First-principles data

Crystal & System & Theory & Remark & Result \\
\hline
non-crystalline InGaZnO4 formed by cooling at 270 kelvin per picosecond & O atom (bonded to 1 Ga and 2 Zn; 2.74 Å from the defect) at an O vacancy holding one H (charge +1; as H on metal; the missing O was bonded to 1 Ga and 3 Zn; nearest metals Ga at 1.8 Å, Zn at 2.1 Å, Zn at 2.3 Å, Zn at 2.8 Å and Zn at 2.9 Å) & LAK on r²SCAN geometries & such values missed their lab check; a learned potential made the glass & ¹⁷O quadrupolar coupling constant C_Q 4.33 MHz \\
In2O3 (amorphous) & O atom (bonded to 3 In at 2.04 to 2.24 Å), non-defective cell, melt-quench realization 2 & HSE06 on r²SCAN geometries & such values missed their lab check; a learned potential made the glass & ¹⁷O quadrupolar coupling constant C_Q -4.28 MHz \\
a-InGaZnO (In:Ga:Zn = 4:2:3) & O atom (bonded to 3 In at 2.10 to 2.13 Å), non-defective cell, melt-quench realization 1 & LAK on r²SCAN geometries & such values missed their lab check; a learned potential made the glass & ¹⁷O quadrupolar coupling constant C_Q 3.96 MHz \\
amorphous In-Ga-Zn oxide (In:Ga:Zn = 2:1:1) & O atom (bonded to 1 In, 1 Ga and 1 Zn; 3.30 Å from the defect) at an O vacancy (charge +2; the missing O was bonded to 1 In, 1 Ga and 2 Zn; nearest metals Zn at 1.9 Å, In at 2.4 Å, Zn at 2.8 Å, Ga at 2.8 Å and Ga at 3.6 Å) & LAK on r²SCAN geometries & such values missed their lab check; a learned potential made the glass; includes a lasting rearrangement of the glass & ¹⁷O quadrupolar coupling constant C_Q 5.27 MHz \\
a-InGaZnO (In:Ga:Zn = 3:1:2) & O atom (bonded to 2 In and 2 Zn; 3.24 Å from the defect) at an O vacancy (charge +2; the missing O was bonded to 3 In and 1 Ga; nearest metals Ga at 2.2 Å, In at 2.3 Å, In at 2.4 Å, In at 2.5 Å and Zn at 3.2 Å) & LAK on r²SCAN geometries & such values missed their lab check; a learned potential made the glass & ¹⁷O quadrupolar coupling constant C_Q 2.08 MHz \\
a-InGaZnO (In:Ga:Zn = 1:3:2) & O atom (bonded to 1 In and 2 Ga; 2.35 Å from the defect) at interstitial H (charge +1; as a hydroxyl; nearest metals Zn at 2.4 Å, In at 2.4 Å, Zn at 2.5 Å, Zn at 2.7 Å and Zn at 2.7 Å) & HSE06 on r²SCAN geometries & such values missed their lab check; a learned potential made the glass & ¹⁷O quadrupolar coupling constant C_Q 5.57 MHz \\
a-InGaZnO (In:Ga:Zn = 5:1:6) & O atom (bonded to 3 In; 2.50 Å from the defect) at an O vacancy (charge 0; the missing O was bonded to 2 In, 1 Ga and 1 Zn; nearest metals Ga at 1.6 Å, In at 1.8 Å, Zn at 2.3 Å, In at 2.7 Å and In at 3.5 Å) & LAK on r²SCAN geometries & such values missed their lab check; a learned potential made the glass & ¹⁷O quadrupolar coupling constant C_Q 4.01 MHz \\
a-InGaZnO (In:Ga:Zn = 5:1:3) & O atom (bonded to 3 In and 1 Zn; to 3 In without the defect; 3.58 Å from the defect) at an O vacancy holding two H (charge 0; as two H on metals; the missing O was bonded to 3 In and 1 Zn; nearest metals In at 2.0 Å, In at 2.5 Å, Zn at 2.5 Å, In at 2.7 Å and In at 2.8 Å) & r²SCAN & such values missed their lab check; a learned potential made the glass; includes a lasting rearrangement of the glass; the sign means little, as η is near 1 & ¹⁷O quadrupolar coupling constant C_Q 3.71 MHz; asymmetry parameter η of the electric field gradient tensor 0.93 \\